crystal  space group  system  functional  result
corundum O₃V₂  R-3c  -1% biaxial strain in the (10-10) plane  PBEsol+DMFT  maximum dynamically screened moment of a d shell in the paramagnetic state 1.069 Bohr magnetons; maximum short-time (τ = 0) d-shell moment 1.878 Bohr magnetons; m*/m_band 2.992
MgPbSe₂  P-3m1  -  vdW-DF-cx  harmonic mean of the directional hole effective masses 0.272 m0